DFT results

Crystal & Space group & Theory & Result & experimental value \\
\hline
Sr-åkermanite (Sr$_{2}$MgSi$_{2}$O$_{7}$) & - & r2SCAN+rVV10 & volumetric mass density 3.72 g cm⁻³; E$_{hull}$ (compound itself excluded from the hull) -8 meV per atom; E$_{coh}$ 6.21 eV/atom & - \\
orthorhombic BaCaMgBi$_{2}$ intermetallic & No. 36 & r2SCAN+rVV10 & volumetric mass density 5.95 g cm⁻³; E$_{hull}$ (compound itself excluded from the hull) -49 meV per atom; E$_{coh}$ 3.28 eV/atom & - \\
monoclinic Ag$_{2}$In$_{2}$GeS$_{6}$ & No. 9 & r2SCAN+rVV10 & volumetric mass density 4.67 g cm⁻³; E$_{hull}$ (compound itself excluded from the hull) -1 meV per atom; E$_{coh}$ 3.63 eV/atom & density 4.6604 g/cm³ (monoclinic, calculated from X-ray cell, X-ray diffraction) \\
Ca2V2O7 & P-1 & r2SCAN+rVV10 & volumetric mass density 3.45 g cm⁻³; E$_{hull}$ (compound itself excluded from the hull) -43 meV per atom; E$_{coh}$ 6.17 eV/atom & - \\
Sr2TbRuO6 & P21/c & r²SCAN & volumetric mass density 6.40 g cm⁻³; E$_{hull}$ (compound itself excluded from the hull) -20 meV per atom & - \\
La4As3S & Cmmm & DFT-LDA & volumetric mass density 6.26 g cm⁻³; E$_{hull}$ (compound itself excluded from the hull) 2 meV per atom; DOS at the Fermi level 0.27 per eV per atom & - \\
La2NiSi & Amm2 & r2SCAN+rVV10 & volumetric mass density 6.35 g cm⁻³; E$_{hull}$ (compound itself excluded from the hull) 32 meV per atom; E$_{coh}$ 5.12 eV/atom; DOS at the Fermi level 0.65 per eV per atom & - \\
rock-salt HfN & - & r²SCAN & volumetric mass density 13.82 g cm⁻³; E$_{hull}$ (compound itself excluded from the hull) 37 meV per atom; E$_{coh}$ 7.52 eV/atom; DOS at the Fermi level 0.30 per eV per atom & density 13.7 g/cm³, cohesive energy 7.57 eV per atom (cubic, atomization energy from thermochemical data at 298 K) \\
monoclinic YTh$_{3}$ intermetallic & No. 12 & r²SCAN & volumetric mass density 10.12 g cm⁻³; E$_{hull}$ (compound itself excluded from the hull) 45 meV per atom; E$_{coh}$ 5.44 eV/atom; DOS at the Fermi level 1.34 per eV per atom & - \\
orthorhombic ordered TiGe$_{0.5}$Si$_{1.5}$ & No. 38 & r²SCAN & volumetric mass density 4.77 g cm⁻³; E$_{hull}$ (compound itself excluded from the hull) 49 meV per atom; E$_{coh}$ 5.03 eV/atom; DOS at the Fermi level 0.24 per eV per atom & - \\
MgAuGa & P-62m & r²SCAN & volumetric mass density 9.11 g cm⁻³; E$_{hull}$ (compound itself excluded from the hull) -34 meV per atom; E$_{coh}$ 3.11 eV/atom; DOS at the Fermi level 0.27 per eV per atom & - \\
Mg4Fe3GaO4(BO3)4 & Pm & r2SCAN+U & volumetric mass density 3.92 g cm⁻³; E$_{hull}$ (compound itself excluded from the hull) 8 meV per atom & - \\
orthorhombic rubidium copper tin telluride (Rb$_{2}$Cu$_{2}$SnTe$_{4}$) & No. 72 & r²SCAN & volumetric mass density 5.13 g cm⁻³; E$_{hull}$ (compound itself excluded from the hull) 30 meV per atom; E$_{coh}$ 2.97 eV/atom & - \\
zircon-type LaVO$_{4}$ & - & r²SCAN & volumetric mass density 4.62 g cm⁻³; E$_{hull}$ (compound itself excluded from the hull) -172 meV per atom; E$_{coh}$ 6.61 eV/atom & - \\
EuGe2-type BaSi$_{2}$ & - & r²SCAN & volumetric mass density 4.20 g cm⁻³; E$_{hull}$ (compound itself excluded from the hull) 31 meV per atom; E$_{coh}$ 4.22 eV/atom; DOS at the Fermi level 0.28 per eV per atom & density 4.26 g/cm³ (high-pressure form, EuGe2 type) \\
orthorhombic thorium tungsten boride (ThWB$_{4}$) & No. 65 & r²SCAN & volumetric mass density 11.18 g cm⁻³; E$_{hull}$ (compound itself excluded from the hull) -13 meV per atom; E$_{coh}$ 7.00 eV/atom; DOS at the Fermi level 0.33 per eV per atom & density 11.25 g/cm³ (X-ray density, X-ray diffraction) \\
Y4Ga2O9 & P21/c & r²SCAN & volumetric mass density 5.05 g cm⁻³; E$_{hull}$ (compound itself excluded from the hull) 29 meV per atom; E$_{coh}$ 6.46 eV/atom & - \\
monoclinic Zn$_{3}$SbBr$_{3}$ & No. 6 & rev-vdW-DF2 & volumetric mass density 4.34 g cm⁻³; E$_{hull}$ (compound itself excluded from the hull) 41 meV per atom & - \\
hexagonal lead sulfide (PbS$_{2}$) & No. 186 & optB86b-vdW & volumetric mass density 6.34 g cm⁻³; E$_{hull}$ (compound itself excluded from the hull) 369 meV per atom; DOS at the Fermi level 0.21 per eV per atom & - \\
monoclinic nickel palladium germanide (NiPdGe$_{2}$) & No. 11 & r²SCAN & volumetric mass density 8.74 g cm⁻³; E$_{hull}$ (compound itself excluded from the hull) 16 meV per atom; E$_{coh}$ 4.45 eV/atom; DOS at the Fermi level 0.35 per eV per atom & - \\
trigonal RbGeIO$_{6}$ & No. 149 & r²SCAN & volumetric mass density 4.48 g cm⁻³; E$_{hull}$ (compound itself excluded from the hull) 19 meV per atom; E$_{coh}$ 3.70 eV/atom & - \\
tetragonal platinum gallium arsenide (Pt$_{8}$Ga$_{2}$As) & No. 123 & r²SCAN & volumetric mass density 17.34 g cm⁻³; E$_{hull}$ (compound itself excluded from the hull) 19 meV per atom; E$_{coh}$ 5.30 eV/atom; DOS at the Fermi level 0.48 per eV per atom & - \\
cubic ordered In$_{0.125}$Al$_{0.875}$As & No. 216 & r2SCAN+rVV10 & volumetric mass density 4.02 g cm⁻³; E$_{hull}$ (compound itself excluded from the hull) 8 meV per atom; E$_{coh}$ 3.90 eV/atom & - \\
rock-salt SrPo & - & r²SCAN & volumetric mass density 6.12 g cm⁻³; E$_{hull}$ (compound itself excluded from the hull) -371 meV per atom; E$_{coh}$ 3.76 eV/atom & density 6.3 g/cm³ (halite type) \\
TiCr2 & Fd-3m & r²SCAN & volumetric mass density 6.35 g cm⁻³; E$_{hull}$ (compound itself excluded from the hull) 80 meV per atom; E$_{coh}$ 3.79 eV/atom; DOS at the Fermi level 0.46 per eV per atom & - \\
BiRhS & P213 & r2SCAN+rVV10 & volumetric mass density 9.79 g cm⁻³; E$_{hull}$ (compound itself excluded from the hull) -76 meV per atom; E$_{coh}$ 4.34 eV/atom & density 9.88 g/cm³ (pyrite-type derivative, 298 K, X-ray density) \\
rhombohedral GaSiTe & No. 166 & r2SCAN+D4 & volumetric mass density 4.67 g cm⁻³; E$_{hull}$ (compound itself excluded from the hull) 26 meV per atom & - \\
trigonal ordered CdTe$_{0.8}$S$_{0.2}$ & No. 156 & r2SCAN+rVV10 & volumetric mass density 5.63 g cm⁻³; E$_{hull}$ (compound itself excluded from the hull) 33 meV per atom; E$_{coh}$ 2.51 eV/atom & - \\
hexagonal HoPtSn intermetallic & No. 189 & r²SCAN & volumetric mass density 12.44 g cm⁻³; E$_{hull}$ (compound itself excluded from the hull) -152 meV per atom; DOS at the Fermi level 0.28 per eV per atom & - \\
Ag₂MgSiTe₄ & I4̄2m, #121 & r²SCAN & volumetric mass density 5.16 g cm⁻³; E$_{hull}$ (compound itself excluded from the hull) 18 meV per atom; E$_{coh}$ 2.98 eV/atom & - \\
monoclinic Ba$_{2}$BiTaO$_{6}$ & - & r²SCAN & volumetric mass density 8.01 g cm⁻³; E$_{hull}$ (compound itself excluded from the hull) 10 meV per atom; E$_{coh}$ 5.91 eV/atom & - \\
Zn$_{2}$SiO$_{4}$ phase II & - & r²SCAN & volumetric mass density 4.67 g cm⁻³; E$_{hull}$ (compound itself excluded from the hull) 16 meV per atom; E$_{coh}$ 4.96 eV/atom & Zn2SiO4 (willemite, R-3): density 4 g/cm³ (specific gravity of mineral) \\